First-principles data

1. cobalt blue (CoAl₂O₄), Co_{Al}⁰ defect, 28-atom simulation cell: DFT-PBEsol total magnetic moment per cell 0.001 μ_B, maximum local spin moment 2.494 μ_B
2. cubic WO₃, V_{W}⁰ defect, 32-atom simulation cell: DFT-PBEsol total magnetic moment per cell 6.001 μ_B, maximum local spin moment 0.706 μ_B
3. YAl₃O₆ (R3), Ge_{Al} defect (site 1 of 3), 16.7% Ge substitution: DFT (LDA) total magnetic moment per cell 0.902 μ_B, maximum local spin moment 0.152 μ_B
4. NaLiC2 (C2), neutral H interstitial, 24-atom cell: RPBE total magnetic moment per cell 1 μ_B, maximum local spin moment 0.703 μ_B
5. Mg₃SSe₂ (P3̄m1), Al_{Mg} defect (next to 6 Se), 16.7% Al substitution: r2SCAN+D4 (remark: doubtful) total magnetic moment per cell 0.344 μ_B, maximum local spin moment 0.088 μ_B
6. CoNi₂TeO₆ (R3), Te_{Ni}⁰ defect (site 1 of 2), 40-atom simulation cell: DFT-PBE (remark: doubtful: the moment doesn't fit the electron count, so bands are partly filled on this k-mesh) total magnetic moment per cell 12.46 μ_B, maximum local spin moment 2.414 μ_B
7. delafossite CuRhO₂, Ni_{Cu} defect, 1/7 substitution: DFT-PBEsol total magnetic moment per cell 0.934 μ_B, maximum local spin moment 0.454 μ_B
8. glaserite-type K₃NaCr₂O₈, Br_{O} defect (2-fold site), 12.5% Br substitution: DFT-PBEsol total magnetic moment per cell 1 μ_B, maximum local spin moment 0.827 μ_B
9. In₃BAs₄ (Pm), Fe_{In} defect (site 2 of 3), 16.7% Fe substitution: DFT (LDA) (remark: doubtful: the moment doesn't fit the electron count, so bands are partly filled on this k-mesh) total magnetic moment per cell 3.569 μ_B, maximum local spin moment 2.800 μ_B
10. BN (Fmm2), neutral H interstitial, 24-atom cell: DFT (LDA) (remark: doubtful: the moment doesn't fit the electron count, so bands are partly filled on this k-mesh) total magnetic moment per cell 0.565 μ_B, maximum local spin moment 0.018 μ_B
11. InGaO₃ (R3̄), V_{In}⁰ defect, 40-atom simulation cell: DFT-PBE total magnetic moment per cell 3 μ_B, maximum local spin moment 0.451 μ_B
12. In2Ga2GeO8 (P1), Hg substituting for Ga (6-fold site), 1 in 4: DFT-PBE total magnetic moment per cell 1 μ_B, maximum local spin moment 0.207 μ_B
13. Ba₃ZrHf₂O₉ (P4/mmm), Bi_{Hf} defect, 1/4 substitution: DFT-PBEsol (remark: doubtful) total magnetic moment per cell 0.250 μ_B, maximum local spin moment 0.033 μ_B
14. glaserite-type K₃NaSe₂O₈, vanadium on the Se site, 1/6 substitution: DFT-PBEsol total magnetic moment per cell 1 μ_B, maximum local spin moment 0.333 μ_B
15. MgCdSe₂ (P6₃mc), Br_{Se} defect (next to 1 Cd and 3 Mg), 25% Br substitution: DFT-PBEsol (remark: doubtful) total magnetic moment per cell 0.144 μ_B, maximum local spin moment 0.012 μ_B
16. SrTiO₃ (P4/mmm), N_{O} defect (site 2 of 2), (001)-oriented, in-plane biaxial strain of +1.5%, 1 of 18 sites doped: DFT-PBEsol total magnetic moment per cell 1 μ_B, maximum local spin moment 0.458 μ_B
17. normal spinel Mg₂TiO₄, V_{Ti}⁰ defect, 28-atom simulation cell: DFT (LDA) total magnetic moment per cell 4 μ_B, maximum local spin moment 0.818 μ_B
18. ZrHf₃O₈ (P2/m), F_{O} defect (site 3 of 4), 1/16 substitution: DFT-r2SCAN total magnetic moment per cell 1 μ_B, maximum local spin moment 0.190 μ_B
19. NaLiNb₂O₆ (R3), N_{O} defect (site 1 of 2), 1/24 substitution: DFT-r2SCAN total magnetic moment per cell 1 μ_B, maximum local spin moment 0.610 μ_B
20. Ga₃P₂As (P3m1), V_{Ga}⁰ defect (next to 4 P), 24-atom simulation cell: DFT-PBEsol total magnetic moment per cell 1.08 μ_B, maximum local spin moment 0.122 μ_B
21. Ga₄AlP₅ (Imm2), V_{Ga}⁰ defect (site 2 of 2), 30-atom simulation cell: DFT-PBE (remark: doubtful) total magnetic moment per cell 0.272 μ_B, maximum local spin moment 0.083 μ_B
22. SnSiO₄ (P2), N_{O} defect (site 2 of 6), 8.33% N substitution: revPBE total magnetic moment per cell 1 μ_B, maximum local spin moment 0.530 μ_B
23. BP (P63/mmc), Si substituting for P, 1 in 18: DFT-PBEsol (remark: doubtful) total magnetic moment per cell 0.485 μ_B, maximum local spin moment 0.049 μ_B
24. β-GaSe, C_{Ga} defect, 1/16 substitution: optB88-vdW (remark: doubtful: the moment doesn't fit the electron count, so bands are partly filled on this k-mesh) total magnetic moment per cell 0.556 μ_B, maximum local spin moment 0.137 μ_B
25. wurtzite AlAs, Asᵢ⁰ defect, 48-atom simulation cell: DFT-PBE total magnetic moment per cell 1 μ_B, maximum local spin moment 0.113 μ_B
26. In₂Ga₂S₃Se (P3m1), V_{In}⁰ defect (next to 1 Ga and 3 Se), 32-atom simulation cell: DFT (LDA) (remark: doubtful: the moment doesn't fit the electron count, so bands are partly filled on this k-mesh) total magnetic moment per cell 0.593 μ_B, maximum local spin moment 0.088 μ_B
27. Sn₃Si₃Ge₁₀ (Imm2), Mn_{Sn} defect (next to 2 Ge and 2 Si), 1/6 substitution: r2SCAN+rVV10 (remark: doubtful: the moment doesn't fit the electron count, so bands are partly filled on this k-mesh) total magnetic moment per cell 3.596 μ_B, maximum local spin moment 3.707 μ_B
28. InGa2P3 (P3m1), neutral P vacancy (next to 4 Ga), 24-atom cell: DFT-r2SCAN (remark: doubtful: the moment doesn't fit the electron count, so bands are partly filled on this k-mesh) total magnetic moment per cell 0.776 μ_B, maximum local spin moment 0.071 μ_B
29. SrSe (Fm3̄m), V_{Sr}⁰ defect, 32-atom simulation cell: DFT-r2SCAN (remark: doubtful: the moment doesn't fit the electron count, so bands are partly filled on this k-mesh) total magnetic moment per cell 1.778 μ_B, maximum local spin moment 0.128 μ_B
30. RbLiSe (P4/nmm), Pt_{Li} defect, 1/8 substitution: r2SCAN+rVV10 total magnetic moment per cell 1 μ_B, maximum local spin moment 0.559 μ_B
31. LiCuBr2 (Pmn21), Cd substituting for Cu, 25% Cd: DFT-r2SCAN (remark: doubtful) total magnetic moment per cell 0.963 μ_B
32. Ba₃AlAs₃ (Cmce), V_{As}⁰ defect (next to 2 Al), 28-atom simulation cell: HSE03 (remark: doubtful) total magnetic moment per cell 0.445 μ_B, maximum local spin moment 0.015 μ_B